Computed values

Q: What does RPBE//rev-vdW-DF2 give for surface decomposition of SiHBr₃* to SiHBr₂* + Br* on the Si termination of TaSi₂(101̄2) (remark: a lower path, on which other bonds change too, may exist)?
A: The transition-state energy relative to the gas-phase reactant is 0.70 eV.